DFT results

monoclinic C$_{5}$H$_{6}$N$_{6}$ in P2/c
functional: r²SCAN+rVV10
mean Bader charge on carbon atoms: 0.98 e
mean Bader charge on hydrogen atoms: 0.15 e
mean Bader charge on nitrogen atoms: -0.97 e

SbP2O6F in C2/c
functional: r2SCAN meta-GGA
conduction-band effective mass along c: 0.50 m0
m$_{e}$* (⊥ bc): 23 m0